Simulation summary

formula & symmetry & system & theory & remark & isotropic ²⁹Si hyperfine parameter A_iso [MHz] & axial spin-dipolar term b of the ²⁹Si A-tensor (A∥ = a_iso + 2b) [MHz] \\
\hline
4H-silicon carbide & P6₃mc, #186 & Ir substitutional on Si (IrSi), 4H polytype, charge -1, spin 1, on the hexagonal site of Si, about Cs symmetry, nucleus: Si with 4 C at 1.85 to 1.90 Å, 3.08 Å from the atom with the most spin, mean of 2 alike & DD-PBE0 on HSE06 geometries & the ground state is unsure; the isotropic part lacks core polarization & -10.7 & -0.45 \\